Computed values

Formula & Symmetry & Case & observed & Method & Remark & Result \\
\hline
carborundum & R3m, No. 160 & at p = 3 GPa & - & PBEsol & - & density of states within about 0.2 eV of the Fermi level 0.160 states/eV per atom \\
Sc2Ag5Al & R-3m & on the lattice of La2Ag5Al & - & PW91 & - & density of states within about 0.2 eV of the Fermi level 0.720 states/eV per atom \\
Pt$_4$GeSi & P$\bar{6}$m2, No. 187 & at p = 6 GPa & - & PBE & - & density of states within about 0.2 eV of the Fermi level 0.478 states/eV per atom \\
ZnSiAsSb & R3m, No. 160 & - & - & PBE & - & density of states within about 0.2 eV of the Fermi level 0.339 states/eV per atom; mean Fermi velocity 4.321 10⁵ m/s \\
Ge$_5$Sn & I$\bar{4}$m2, No. 119 & under uniaxial strain of +0.75% in the [001] direction & - & PBE & - & density of states within about 0.2 eV of the Fermi level 0.062 states/eV per atom; energy relative to the unstrained cell 0.324 meV/atom; uniaxial stress, positive in tension 0.528 GPa \\
MnRu & Pm$\bar{3}$m, No. 221 & - & - & PBE & - & density of states within about 0.2 eV of the Fermi level 0.622 states/eV per atom; mean Fermi velocity 5.044 10⁵ m/s; spin polarisation near the Fermi level 66.68 %; shear modulus (Hill average) 106.3 GPa; Young's modulus (Hill average) 273.0 GPa; elastic constant C11 293.7 GPa \\
FeB-type HfSi & Pnma & - & - & LAK & - & density of states within about 0.2 eV of the Fermi level 0.196 states/eV per atom \\
GdNi2B2C & I4/mmm & - & - & PBEsol & - & density of states within about 0.2 eV of the Fermi level 0.457 states/eV per atom; spin polarisation near the Fermi level -10.93 %; largest spin moment on one atom 6.764 μB \\
GeGa$_2$Te$_4$ & R$\bar{3}$m, No. 166 & lattice fixed to that of GeSc$_2$Te$_4$ & - & r²SCAN+D3(BJ) & - & density of states within about 0.2 eV of the Fermi level 0.522 states/eV per atom \\
Cd2HfZrO6 & Fm-3m & - & - & AM05 & doubtful & density of states within about 0.2 eV of the Fermi level 0.070 states/eV per atom \\
PtMn & P4/mmm & at 10 GPa, started as Cmmm & PtMn (P4/mmm) at ambient pressure: ordered moment = 4.3 μB (for Mn, atomically ordered) & LAK & - & density of states within about 0.2 eV of the Fermi level 0.250 states/eV per atom; spin polarisation near the Fermi level 2.52 %; largest spin moment on one atom 3.988 μB \\
VWC$_2$ & Pmm2, No. 25 & [001]–[100] shear strain: +1.2% & - & PBEsol & - & density of states within about 0.2 eV of the Fermi level 0.744 states/eV per atom; mean Fermi velocity 2.947 10⁵ m/s; energy relative to the unstrained cell 0.838 meV/atom; shear stress 2.292 GPa \\
ScBa$_2$SbS$_6$ & Fm$\bar{3}$m, No. 225 & - & - & PW91 & - & density of states within about 0.2 eV of the Fermi level 0.236 states/eV per atom \\
Zr2Ir & I4/mcm & +1% biaxial strain in the (001) plane & - & WC & - & density of states within about 0.2 eV of the Fermi level 1.136 states/eV per atom \\
Cu$_2$La & P6/mmm, No. 191 & - & - & WC & - & density of states within about 0.2 eV of the Fermi level 0.603 states/eV per atom; mean Fermi velocity 5.465 10⁵ m/s \\
LiPtSi & F$\bar{4}$3m, No. 216 & +3% biaxial (001) strain at constant perpendicular cell length & - & AM05 & - & density of states within about 0.2 eV of the Fermi level 0.459 states/eV per atom; mean Fermi velocity 8.007 10⁵ m/s; energy relative to the unstrained cell 19.02 meV/atom; mean in-plane stress, positive in tension 6.231 GPa \\